{"formula": "LaZnAl", "sg": "C2/m", "xc": "r²SCAN", "shear modulus [GPa]": 40, "Young's modulus [GPa]": 97}
{"formula": "Ti3Nb2Mo", "sg": "C2/m", "xc": "r²SCAN", "bulk modulus [GPa]": 147}
{"formula": "Hf6RePb2", "sg": "P-62m", "xc": "r²SCAN+rVV10, for the best-conducting or the mean polarisation", "remark": "above a zero of ε1 at 1.44 eV that is too damped to count", "energy of the lowest plasmon for the best-conducting or the mean polarisation [eV]": 17.21}
{"formula": "MoAl3", "sg": "Immm", "xc": "r²SCAN", "largest atomic moment [μB]": 0.52, "magnetisation [T]": 0.00, "size of the spin polarisation at Fermi level [%]": 0.00, "lead of parallel spins over the best other order [meV per magnetic atom]": -13}